{"compound": "Co2Ni2SnGe", "space_group": "P3m1, trigonal", "method": "SevenNet-l3i5 (machine-learned potential)", "formation enthalpy [eV atom⁻¹]": -0.12}
{"compound": "Pb2TiHfO6", "space_group": "P4/mmm, tetragonal", "method": "DFT (PBEsol)", "formation enthalpy [eV atom⁻¹]": -2.50}